Calculated properties

r2SCAN+D3(BJ) gives WMoS₃Te [P3m1] a computed Eg of 0.18 eV.

r2SCAN+D4 gives copper thiophosphate (Cu₃PS₄) [I-42m] a computed Eg of 1.26 eV.